Calculated properties

At the DFT (r2SCAN) level, interstitial Ga near the a-Al2O3/a-InGa3Zn2O8 interface (5.2 Å from interface 2 in a-Al2O3, bonded to 4 O for q = +3 and to 1 O for q = +1) (remark: one site in one model; the same calculation in HSE06 missed its lab check) shows an effective Hubbard correlation energy U of the defect at charge +2 of -0.42 eV.
According to r²SCAN+rVV10, a 6-atom Zn cluster on TiN(111) capped by 1 ML O occupying the N sites of the following layer (most stable isomer lying flat on the surface) (remark: an idealized termination) has a shortest Zn-Zn distance in the cluster of 2.46 Å, a shortest interatomic distance to O in the surface of 2.16 Å, a Bader net charge on the supported cluster (positive = electron-deficient) of 1.76 e, a net Hirshfeld spin moment of the cluster of 0.0 μ_B and a metal–support adhesion energy of the whole cluster, with the free cluster held in its adsorbed shape (positive if bound) of 5.49 eV.